Computed values

According to DFT (PBEsol), the band of the bend of OH bonded to Ta (mixed with the motion of the slab's own bonds; the 2nd highest in wavenumber of 3 such; 3 modes per cell) at the reacting site before the step Ta-O-H* + HfCl4 → Ta-O-HfCl3* + HCl (earlier: TaCl5 binds at O-H and loses Cl as HCl, then H2O replaces the grafted group's Cl with OH, releasing HCl (four times)) on Q³ α-cristobalite SiO₂(101) surface (4.9 SiOH nm⁻²) (1.6 nm² cell) (remark: such values missed their lab check in r2SCAN+rVV10; less sure, as it couples to atoms that were held) has an intensity-weighted centroid of the harmonic frequencies of 741 cm^-1.
According to r2SCAN+rVV10, the reaction Si-H* + Ti(NMe2)4 → Si-NMe2* + TiH(NMe2)3 (ligand's swap with surface hydrogen) on Si(100)-(2×1) with a monolayer of hydrogen (one H on every dimerized Si) (1.18 nm² cell) (remark: its k-points omit Γ, so the gap may be too wide) has a vacuum-aligned highest occupied eigenvalue of the initial slab of -5.26 eV, a pre-reaction slab LUMO (vs. vacuum) of -3.56 eV, an ε_HOMO of the product slab relative to the vacuum level after removal of any volatile product of -4.89 eV and a lowest unoccupied orbital energy of the slab on the vacuum scale after the step, once any gaseous product has left of -3.29 eV.
According to DD-PBE0 on HSE06 geometries, a lanthanum atom occupying a hafnium lattice site in ferroelectric orthorhombic HfO₂ (charge 0, spin 1/2, about C1 symmetry, nucleus: O with 3 Hf at 2.04 to 2.14 Å, 4.55 Å from the atom with the most spin) (remark: a lower, rearranged state exists; the electron may be partly the host's own) has an a_iso(¹⁷O) of -2.56 MHz, an anisotropic ¹⁷O hyperfine coupling constant b (A∥ = a + 2b) of -3.47 MHz, an e²qQ/h for ¹⁷O of 1.52 MHz and an atomic spin population (Voronoi partitioning) of 0.019 electrons.
According to r2SCAN meta-GGA, a Ga atom (bonded to 4 O; 3.03 Å from the defect) at an O vacancy holding one H (charge +1; as H on metal; the missing O was bonded to 1 In and 2 Ga; nearest metals Ga at 2.0 Å, In at 2.1 Å, Ga at 2.2 Å, Ga at 3.1 Å and In at 3.6 Å) in amorphous InGaZnO_x (In/Ga/Zn molar ratio 1/4/1) (remark: such values missed their lab check; a learned potential made the glass; the sign means little, as η is near 1) has a ⁷¹Ga quadrupole coupling constant (C_Q) of -13.7 MHz and an electric-field-gradient (EFG) asymmetry η of 0.99.
According to r2SCAN meta-GGA, Sr on La's site next to a vacancy of O in hexagonal La2O3 in P-3m1 (in its lowest form at each charge) (remark: the supercell may bias an open shell's anisotropy; not checked against measurements) has a lowest principal elastic dipole moment at charge 0 (positive sign: defect expands the lattice) of 2.2 eV, a median of the three elastic dipole tensor eigenvalues for the defect with charge 0 (positive when the crystal tends to expand) of 5.7 eV and an elastic dipole tensor, max. principal value (q = 0, > 0 for expansion) of 6.4 eV.
According to harmonic transition-state theory on optB88-vdW//rev-vdW-DF2, CH₃CH₂I* dissociation to C₂H₅* + I* on CH₂CHCHCH₂/Ru(0001) with 2.0 CH₂CHCHCH₂ species/nm² (1.02 nm² cell) (remark: the same calculation in rev-vdW-DF2 missed its lab check on clean surfaces' barriers; the barrier may be too low, as DFT didn't follow the whole path; any barrier to entering the layer is left out) has a log10 of the reactive sticking probability at 300 °C, assuming no blocking by the layer of 0.0.
At the HSE06-D3//r2SCAN+rVV10 level, ZrCl₄ on non-crystalline Si₃N₄ with surface densities of 4.3 F and 4.3 NH per nm² (coverage 0.86 per nm², intact) (remark: not checked against measurements; one small patch, and a learned potential made the glass; the surface is metastable, as it has a lower form) shows an E_ads (negative for stable adsorption) of -1.16 eV.
At the HSE06//r2SCAN+rVV10 level, initially bare α-MoO3(010), after replacing 1.5 O per nm² by S (1.29 nm² cell) (remark: the slab may be too thin) shows a surface-modification-induced change in vacuum level relative to the electrostatic potential at the slab center of -0.40 eV.